Calculated properties

SG4 predicts that a neutral platinum-on-silicon antisite defect (PtSi) (site 1 of 3) in Ni3PtY2Si4 (P-4m2) (30-atom host supercell) has a density of states within about 0.4 eV of the Fermi level of 0.559 states/eV per atom. AM05 predicts that SnPt6Ba2Ge (C2/m) has a density of states within about 0.4 eV of the Fermi level of 0.342 states/eV per atom. DFT (LDA) gives a silver substitutional on iridium (AgIr) in CuNiIrBa (R3m) (substitution level 1/8) a density of states within about 0.4 eV of the Fermi level of 0.847 states/eV per atom. hybrid DFT (HSE06) predicts that a neutral missing magnesium atom (VMg) (13-fold site) in RhZrMg2 (P4mm) (32-atom host supercell) has a density of states within about 0.4 eV of the Fermi level of 0.479 states/eV per atom. hybrid DFT (HSE06) predicts that famatinite-type Cu3AsSe4 (remark: doubtful: the average over energy may be far from the value at the Fermi level itself, and can even change the other way) has a density of states within about 0.4 eV of the Fermi level of 0.044 states/eV per atom. hybrid DFT (HSE06) predicts that a neutral Te vacancy (site 1 of 2) in Sc6Ge2PTe3 (C2/m) (36-atom cell) has a density of states within about 0.4 eV of the Fermi level of 0.271 states/eV per atom. DFT (LDA) predicts that substitutional platinum (PtFe) in fcc iron (substitution level 1/27) has a density of states within about 0.4 eV of the Fermi level of 1.728 states/eV per atom, a spin polarisation near the Fermi level of -17.72 %, a net spin moment of the cell of 63.97 μB and a largest spin moment on one atom of 2.492 μB. DFT-PBEsol gives Nb substituting for Ge in Cu2GeTe3 (Cm) (1 in 5) a density of states within about 0.4 eV of the Fermi level of 0.305 states/eV per atom. hybrid DFT (HSE06) predicts that an antimony substitutional on tin (SbSn) in Heusler SnNi2Ti (substitution level 1/8) has a density of states within about 0.4 eV of the Fermi level of 0.359 states/eV per atom. MS-PBEl predicts that Nb2TaSe3 (R32) has a density of states within about 0.4 eV of the Fermi level of 0.673 states/eV per atom. DFT (r2SCAN) gives a neutral native niobium interstitial (Nb(i)) in SnNiNb (F-43m) (24-atom host supercell) a density of states within about 0.4 eV of the Fermi level of 0.911 states/eV per atom. r2SCAN+SOC gives a neutral scandium-on-hafnium antisite defect (ScHf) (site 2 of 3) in Hf5Sc3N8 (R-3m) (32-atom host supercell) a density of states within about 0.4 eV of the Fermi level of 0.235 states/eV per atom. DFT-PBEsol predicts that a neutral Mn vacancy in Ti2Mn3Si (P63/mmc) (36-atom cell) has a density of states within about 0.4 eV of the Fermi level of 1.100 states/eV per atom. DFT-PBEsol predicts that a neutral missing arsenic atom (VAs) (site 2 of 4) in TiZr3As4 (P3m1) (32-atom host supercell) has a density of states within about 0.4 eV of the Fermi level of 0.457 states/eV per atom. DFT-PBEsol predicts that In2Ba4Te5Se3 (P1) has a density of states within about 0.4 eV of the Fermi level of 0.095 states/eV per atom. hybrid DFT (HSE06) predicts that V2Ti5C3 (R-3m) has a density of states within about 0.4 eV of the Fermi level of 0.575 states/eV per atom. TPSS gives MoTiZr2C4 (R3m) a density of states within about 0.4 eV of the Fermi level of 0.290 states/eV per atom. DFT-PBEsol gives Sr4PtAg (P4/mmm) a density of states within about 0.4 eV of the Fermi level of 0.644 states/eV per atom. hybrid DFT (HSE06) predicts that a bismuth substitutional on tungsten (BiW) in Mo6WNb (P4/mmm) (substitution level 1/4) has a density of states within about 0.4 eV of the Fermi level of 0.419 states/eV per atom. DFT (r2SCAN) predicts that an aluminum substitutional on gallium (AlGa) in GaInIr2 (P4/mmm) (substitution level 1/8) has a density of states within about 0.4 eV of the Fermi level of 0.304 states/eV per atom. DFT (r2SCAN) gives In4Ba9 (P-1) a density of states within about 0.4 eV of the Fermi level of 1.112 states/eV per atom. TM gives Nb2Pd (Fmmm) a density of states within about 0.4 eV of the Fermi level of 0.774 states/eV per atom. DFT-PBEsol gives a neutral molybdenum-on-tungsten antisite defect (MoW) in Mo5W2Nb (I4/mmm) (32-atom host supercell) a density of states within about 0.4 eV of the Fermi level of 0.511 states/eV per atom. hybrid DFT (HSE06) gives Co substituting for Rh in Ru5Rh2Al7 (P2/m) (1 in 4) a density of states within about 0.4 eV of the Fermi level of 0.396 states/eV per atom. MS1 gives Hf2TaSe4Te2 (P3m1) a density of states within about 0.4 eV of the Fermi level of 0.317 states/eV per atom. DFT (r2SCAN) gives IrTi2Ge2 (P4/mnc) a density of states within about 0.4 eV of the Fermi level of 0.639 states/eV per atom. rev-vdW-DF2 gives W3TaSe6Te2 (P-6m2) a density of states within about 0.4 eV of the Fermi level of 0.220 states/eV per atom. DFT (r2SCAN) predicts that a neutral Ca-on-Zn antisite (5-fold site) in Ca2Au4Zn3Sn (P-4m2) (30-atom cell) has a density of states within about 0.4 eV of the Fermi level of 0.371 states/eV per atom. hybrid DFT (HSE06) predicts that SnAl3Pt4La2 (P-4m2) has a density of states within about 0.4 eV of the Fermi level of 0.461 states/eV per atom. r2SCAN-L predicts that CsCl-type CuPd has a density of states within about 0.4 eV of the Fermi level of 1.144 states/eV per atom. rev-vdW-DF2 predicts that a niobium substitutional on tungsten (Nb(W)) (next to 6 Te) in V2W2S5Te3 (P3m1) (substitution level 1/6) has a density of states within about 0.4 eV of the Fermi level of 0.480 states/eV per atom, a spin polarisation near the Fermi level of -16.19 %, a net spin moment of the cell of 4.417 μB and a largest spin moment on one atom of 0.753 μB. HSE06+D3(BJ) predicts that Nb2Sn4S6Se5Cl (P3m1) (far pair) (remark: doubtful: the average over energy may be far from the value at the Fermi level itself, and can even change the other way) has a density of states within about 0.4 eV of the Fermi level of 0.053 states/eV per atom.